Simulation summary

* amorphous In2O3, In atom (bonded to 5 O; to 6 O without the defect; 4.00 Å from the defect) at interstitial H (charge -1; as a hydroxyl; nearest metals In at 2.6 Å, In at 2.7 Å, In at 2.7 Å, In at 2.8 Å and In at 2.9 Å): HSE06 on r²SCAN geometries (remark: such values missed their lab check, which had only other elements; a learned potential made the glass; it may ionize in a larger cell; metals trap two of the electrons, and in HSE06 such forms are almost never as stable as charge +1) quadrupole coupling C_Q of ¹¹⁵In 120 MHz
* amorphous indium gallium zinc oxide with an atomic ratio of In:Ga:Zn = 5:1:3, In atom (bonded to 5 O and 1 H; to 6 O without the defect; 2.33 Å from the defect) at an O vacancy holding one H (charge +1; as H on metal; the missing O was bonded to 2 In and 2 Zn; nearest metals Zn at 1.7 Å, In at 2.5 Å, In at 2.7 Å, Zn at 2.8 Å and Ga at 3.1 Å): DFT-r2SCAN (remark: such values missed their lab check, which had only other elements; a learned potential made the glass; includes a lasting rearrangement of the glass; the sign means little, as η is near 1) quadrupole coupling C_Q of ¹¹⁵In 215 MHz, field-gradient asymmetry η 0.98
* amorphous In-Ga-Zn oxide (In:Ga:Zn = 5:1:6), In atom (bonded to 6 O; 3.88 Å from the defect) at an O vacancy holding one H (charge +1; as H on metal; the missing O was bonded to 1 In and 3 Zn; nearest metals Zn at 1.8 Å, In at 2.1 Å, Zn at 2.4 Å, Zn at 2.4 Å and In at 3.6 Å): HSE06 on r²SCAN geometries (remark: such values missed their lab check, which had only other elements; a learned potential made the glass) quadrupole coupling C_Q of ¹¹⁵In -165 MHz
* amorphous InGaZnO4 cooled from the melt at 270 K/ps, In atom (bonded to 5 O; to 6 O without the defect; 2.58 Å from the defect) at an O vacancy holding one H (charge +1; as H on metal; the missing O was bonded to 2 In and 1 Ga; nearest metals Ga at 1.9 Å, In at 2.3 Å, In at 2.6 Å, Zn at 2.8 Å and In at 3.1 Å): LAK on r²SCAN geometries (remark: such values missed their lab check, which had only other elements; a learned potential made the glass) quadrupole coupling C_Q of ¹¹⁵In 273 MHz
* amorphous ternary oxide containing indium and gallium in a mole ratio of 3 to 1, In atom (bonded to 6 O; 3.13 Å from the defect) at interstitial H (charge -1; as H on metal; nearest metals In at 1.9 Å, In at 2.0 Å, Ga at 3.0 Å, In at 3.1 Å and In at 3.4 Å): LAK on r²SCAN geometries (remark: such values missed their lab check, which had only other elements; a learned potential made the glass; usually not the lowest form at this charge; includes a lasting rearrangement of the glass) quadrupole coupling C_Q of ¹¹⁵In -122 MHz
* amorphous In-Ga oxide (In:Ga = 1:1), In atom (bonded to 6 O; 3.91 Å from the defect) at an O vacancy holding one H (charge +1; as H on metal; the missing O was bonded to 1 In and 3 Ga; nearest metals Ga at 1.8 Å, In at 2.0 Å, Ga at 2.5 Å, Ga at 2.7 Å and Ga at 3.0 Å): DFT-r2SCAN (remark: such values missed their lab check, which had only other elements; a learned potential made the glass) quadrupole coupling C_Q of ¹¹⁵In 215 MHz, field-gradient asymmetry η 0.83
* amorphous indium gallium zinc oxide with an atomic ratio of In:Ga:Zn = 3:1:1, In atom (bonded to 5 O; 3.10 Å from the defect) at interstitial H (charge -1; as H on metal; nearest metals Zn at 1.7 Å, In at 1.9 Å, Zn at 2.5 Å, Ga at 3.0 Å and In at 3.1 Å): HSE06 on r²SCAN geometries (remark: such values missed their lab check, which had only other elements; a learned potential made the glass; usually not the lowest form at this charge) quadrupole coupling C_Q of ¹¹⁵In -256 MHz
* amorphous indium gallium zinc oxide with an atomic ratio of In:Ga:Zn = 2:2:1, In atom (bonded to 6 O; 2.54 Å from the defect) at interstitial H (charge +1; as a hydroxyl; nearest metals Ga at 2.4 Å, In at 2.5 Å, Ga at 2.7 Å, Ga at 2.8 Å and In at 3.2 Å): LAK on r²SCAN geometries (remark: such values missed their lab check, which had only other elements; a learned potential made the glass) quadrupole coupling C_Q of ¹¹⁵In -285 MHz
* amorphous ternary oxide containing indium and zinc in a mole ratio of 1 to 3, In atom (bonded to 6 O at 2.10 to 2.29 Å), defect-free, quenched sample 1: LAK on r²SCAN geometries (remark: such values missed their lab check, which had only other elements; a learned potential made the glass) quadrupole coupling C_Q of ¹¹⁵In -231 MHz
* amorphous indium gallium zinc oxide with an atomic ratio of In:Ga:Zn = 2:1:1, In atom (bonded to 6 O at 2.09 to 2.36 Å), defect-free, quenched sample 7: DFT-r2SCAN (remark: such values missed their lab check, which had only other elements; a learned potential made the glass) quadrupole coupling C_Q of ¹¹⁵In 131 MHz, field-gradient asymmetry η 0.24
* amorphous ternary oxide containing indium and zinc in a mole ratio of 5 to 1, In atom (bonded to 6 O at 2.07 to 2.34 Å), defect-free, quenched sample 1: LAK on r²SCAN geometries (remark: such values missed their lab check, which had only other elements; a learned potential made the glass) quadrupole coupling C_Q of ¹¹⁵In 233 MHz
* amorphous indium gallium zinc oxide with an atomic ratio of In:Ga:Zn = 10:1:1, In atom (bonded to 5 O at 2.00 to 2.17 Å), defect-free, quenched sample 1: HSE06 on r²SCAN geometries (remark: such values missed their lab check, which had only other elements; a learned potential made the glass; the sign means little, as η is near 1) quadrupole coupling C_Q of ¹¹⁵In -209 MHz
* amorphous indium gallium zinc oxide with an atomic ratio of In:Ga:Zn = 3:1:2, In atom (bonded to 5 O; to 6 O without the defect; 2.41 Å from the defect) at interstitial H (charge -1; as a hydroxyl; nearest metals In at 2.3 Å, In at 2.4 Å, In at 2.4 Å, In at 2.8 Å and In at 2.9 Å): HSE06 on r²SCAN geometries (remark: such values missed their lab check, which had only other elements; a learned potential made the glass; it may ionize in a larger cell; metals trap two of the electrons, and in HSE06 such forms are almost never as stable as charge +1) quadrupole coupling C_Q of ¹¹⁵In 221 MHz
* amorphous indium gallium zinc oxide with an atomic ratio of In:Ga:Zn = 2:1:3, In atom (bonded to 5 O; 3.03 Å from the defect) at interstitial H (charge +1; as a hydroxyl; nearest metals Zn at 2.5 Å, In at 2.7 Å, In at 2.7 Å, In at 2.7 Å and Zn at 2.9 Å): LAK on r²SCAN geometries (remark: such values missed their lab check, which had only other elements; a learned potential made the glass; includes a lasting rearrangement of the glass) quadrupole coupling C_Q of ¹¹⁵In 227 MHz
* amorphous indium gallium zinc oxide with an atomic ratio of In:Ga:Zn = 1:2:1, In atom (bonded to 5 O and 1 H; to 5 O without the defect; 1.98 Å from the defect) at interstitial H (charge -1; as H on metal; nearest metals Zn at 1.7 Å, In at 2.0 Å, In at 2.6 Å, Zn at 3.0 Å and Ga at 3.1 Å): DFT-r2SCAN (remark: such values missed their lab check, which had only other elements; a learned potential made the glass; usually not the lowest form at this charge; the sign means little, as η is near 1) quadrupole coupling C_Q of ¹¹⁵In -143 MHz, field-gradient asymmetry η 0.98
* amorphous In-Ga-Zn oxide (In:Ga:Zn = 2:1:2), In atom (bonded to 6 O; 3.74 Å from the defect) at an O vacancy (charge +2; the missing O was bonded to 3 In and 1 Zn; nearest metals In at 2.1 Å, Zn at 2.1 Å, In at 2.3 Å, In at 2.7 Å and In at 3.3 Å): LAK on r²SCAN geometries (remark: such values missed their lab check, which had only other elements; a learned potential made the glass) quadrupole coupling C_Q of ¹¹⁵In 177 MHz
* amorphous indium gallium zinc oxide with an atomic ratio of In:Ga:Zn = 4:2:3, In atom (neighbours O at 2.01, 2.08 and 2.08 Å; H at 1.83 Å; nearest metal Ga at 3.17 Å; 1.83 Å from the defect) at an O vacancy holding one H (charge -1; as H on metal; the missing O was bonded to 2 In and 2 Zn; nearest metals In at 2.1 Å, Zn at 2.2 Å, Zn at 2.3 Å, In at 2.4 Å and In at 2.8 Å): DFT-r2SCAN (remark: such values missed their lab check, which had only other elements; a learned potential made the glass; it may ionize in a larger cell; metals trap two of the electrons, and in HSE06 such forms are almost never as stable as charge +1; the sign means little, as η is near 1) quadrupole coupling C_Q of ¹¹⁵In -153 MHz, field-gradient asymmetry η 0.89
* amorphous ternary oxide containing indium and zinc in a mole ratio of 1 to 1, In atom (bonded to 6 O; 3.80 Å from the defect) at an O vacancy (charge +2; the missing O was bonded to 1 In and 3 Zn; nearest metals Zn at 2.0 Å, Zn at 2.2 Å, Zn at 2.5 Å, In at 2.6 Å and Zn at 3.4 Å): HSE06 on r²SCAN geometries (remark: such values missed their lab check, which had only other elements; a learned potential made the glass) quadrupole coupling C_Q of ¹¹⁵In -143 MHz
* amorphous indium gallium zinc oxide with an atomic ratio of In:Ga:Zn = 3:2:1, In atom (bonded to 5 O at 2.07 to 2.17 Å), defect-free, quenched sample 2: DFT-r2SCAN (remark: such values missed their lab check, which had only other elements; a learned potential made the glass) quadrupole coupling C_Q of ¹¹⁵In 196 MHz, field-gradient asymmetry η 0.66
* amorphous In-Ga-Zn oxide (In:Ga:Zn = 4:1:1), In atom (bonded to 5 O; 3.92 Å from the defect) at an O vacancy holding two H (charge 0; as two H on metals; the missing O was bonded to 3 In and 1 Ga; nearest metals In at 2.2 Å, In at 2.2 Å, In at 2.2 Å, Ga at 2.3 Å and In at 3.1 Å): LAK on r²SCAN geometries (remark: such values missed their lab check, which had only other elements; a learned potential made the glass) quadrupole coupling C_Q of ¹¹⁵In -74 MHz